Simulation summary

[r²SCAN] triclinic Cd2SiSeS3 (space group P1, triclinic), lattice parameters set to Hg2SiSeS3 values: ⟨dNN⟩ = 2.280 angstrom, average nearest-neighbor distance at the 4-coordinate Cd site = 2.586 angstrom